rSCAN gives GeBi$_3$SbSe$_7$ (P3m1, #156) (remark: doubtful: it includes the strain energy of another functional's geometry) a formation energy of -0.33 eV/atom.
PET-OMat-S (machine-learned potential) predicts that Ru5Co (P-6m2) has a formation energy of 0.06 eV/atom.
PBE+U gives ilmenite MnNiO3 (R-3) a formation energy of -1.63 eV/atom.
r²SCAN+SOC predicts that Ta2MoHg (Fm-3m) has a formation energy of 0.24 eV/atom.
GGA-PBE predicts that Cd4ZnO5 (R-3m) (remark: doubtful: it includes the strain energy of another functional's geometry) has a formation energy of -1.03 eV/atom.
GGA-PBEsol predicts that Ta$_4$OSe$_7$ (P3m1, #156) (remark: doubtful: it includes the strain energy of another functional's geometry) has a formation energy of -0.95 eV/atom.
optB88-vdW predicts that Cu3CdGe4O8 (Pm) (remark: doubtful: it includes the strain energy of another functional's geometry) has a formation energy of -0.91 eV/atom.
LDA predicts that ordered Mg$_{0.5}$Cd$_{0.5}$Se (R3m, #160) has a formation energy of -0.89 eV/atom.
GGA-PBEsol predicts that ordered GeSe$_{0.25}$Te$_{0.75}$ (C2/m, #12) has a formation energy of -0.13 eV/atom.
r²SCAN predicts that ordered CdSn$_{0.5}$Ge$_{0.5}$As$_2$ (Aem2, #39) has a formation energy of -0.14 eV/atom.
GGA-PBE gives ordered HgS$_{0.5}$Se$_{0.5}$ (R$\bar{3}$m, #166) a formation energy of -0.02 eV/atom.
GGA-PBE predicts that Au$_2$CuIn$_3$Sn$_6$ (Cm, #8) has a formation energy of 0.04 eV/atom.
PET-MAD-S 1.6 (machine-learned potential) predicts that In$_2$AlP$_2$Sb (I$\bar{4}$m2, #119) has a formation energy of -0.37 eV/atom.
PBE+D4 gives Cd$_5$Hg$_2$SeTe$_6$ (Imm2, #44) (remark: doubtful: it includes the strain energy of another functional's geometry) a formation energy of -0.30 eV/atom.
SevenNet-l3i5 (machine-learned potential) gives YGaSi (P$\bar{6}$2m, #189) a formation energy of -0.50 eV/atom.
GGA-PBE predicts that LuYAl₂O₆ (P4/mmm) (remark: doubtful: it includes the strain energy of another functional's geometry) has a formation energy of -3.07 eV/atom.